Formula; Space group; System; Theory; Result
Ca3Fe2O5Cl2; I4/mmm; transition: Néel; r2SCAN+U fit to orders; "Weiss constant from a fit to ordered spin states -1366 K; width of the magnon spectrum from mapping the energies of magnetic orders onto a spin model 122 meV; magnon velocity from energy mapping 42.3 km/s"
Ba3In2Pb2; Immm; -; r2SCAN; ΔEf -0.71 eV atom⁻¹